DFT results

[r2SCAN] Sc2Co2In [Cmmm]: avg. Im ε_inter for λ from 800 to 2500 nm = 27
[r2SCAN+U+rVV10] HgCrSbCl6 [P312]: site-averaged Cr spin moment (incl. induced contributions) = 3 Bohr magnetons
[r2SCAN+U] FeSb(P2O7)2 [Pna21]: formation enthalpy = -2.2 eV atom⁻¹
[r2SCAN shifted to the HSE06 gap] Y6PuO12 [R-3]: RI (long-wavelength limit) = 2.00, optical permittivity ε_opt = 3.99, index of refraction at 589 nm = 2.05, long-wavelength birefringence = 0.059, refractive-index anisotropy at 589 nm = 0.066, Abbe value = 26
[r2SCAN] ThMgPd2Ge2 [P-3m1]: ⟨V_Bader⟩(Th) = 23.1 Å3, ⟨V_Bader⟩(Mg) = 5.5 Å3, ⟨V_Bader⟩(Pd) = 21.9 Å3, ⟨V_Bader⟩(Ge) = 20.5 Å3
[r2SCAN] Sr8NiRh2 [P-1]: formation enthalpy = -0.1 eV atom⁻¹
[r2SCAN] CaRhAsF [P4/nmm]: volume per atom = 17 Å3/atom
[r2SCAN+rVV10] Cs2Zn5(HPO4)6·4H2O [P-1]: number of electrons in occupied 3p states per P atom = 1.1, occupied P 3p band centre relative to the VBM = -5.08 eV, number of electrons in occupied 2p states per O atom = 5.1, occupied O 2p band centre relative to the VBM = -3.01 eV
[r2SCAN] Hf2ZrNi2Pt2As4 [Pm]: bulk elastic modulus = 140 GPa
[HSE06] LiCdTeI [R3m]: calculated energy band gap = 2.3 eV
[r2SCAN] ZrTiMoPt [F-43m]: DOS at EF = 0.43 per eV per atom
[r2SCAN+rVV10 shifted to the HSE06 gap] TeSeO4 [Pmmn]: optical absorption edge at 1 μm⁻¹ (direct transitions only) = 4.18 eV, calculated absorption edge offset above Eg = 0.33 eV, optical absorption edge at 10 μm⁻¹ (direct transitions only) = 4.53 eV, direct optical absorption coefficient α at λ = 589 nm = 0.00 per μm, ideal solar conversion efficiency of a 0.5 micron thick PV cell without phonon-assisted absorption = 0.0 %